With PET-MAD-S 1.6 (machine-learned potential), we obtain for Sr4Sn3Si (space group Pmm2) a compression modulus of 35 GPa.
Calculations on NiLiNa₂H₆ (space group Fm3̄m) with r2SCAN meta-GGA yield a compression modulus of 41 GPa.
With PET-OMat-S (machine-learned potential), we obtain for RuMg₆S₆O₂ (space group I4/mmm) a compression modulus of 69 GPa.
With MACE-MPA-0 (machine-learned potential), we obtain for Fe₆BGe₂ (space group P6̄2m) a compression modulus of 157 GPa.
Calculations on Sn₂CdSe₂Te (space group I4/mmm) with PET-OMat-S (machine-learned potential) yield a compression modulus of 44 GPa.
With DFT (PBEsol), we obtain for Pd₄OsSc₅ (space group P4/mmm) a compression modulus of 134 GPa.
With DFT (PBEsol), we obtain for AgTi (space group I4₁/amd) a compression modulus of 121 GPa.
Calculations on SnOsNbLi (space group F4̄3m) with optB88-vdW yield a compression modulus of 168 GPa.
With DFT (PBEsol), we obtain for Os₄CuV₅ (space group P4/mmm) a compression modulus of 281 GPa.
Calculations on Sc4GaC2Sb (space group P-6m2) with HSE06 hybrid DFT yield a compression modulus of 103 GPa.
Calculations on Zn2PbSe4 (space group I-42m) with DFT (PBEsol) (remark: doubtful: differences from other cells or methods may come from unequal k-meshes, smearings or other settings) yield a compression modulus of 31 GPa.
Calculations on Mo₃Si₅C₈ (space group P3m1) with MACE-MPA-0 (machine-learned potential) yield a compression modulus of 173 GPa.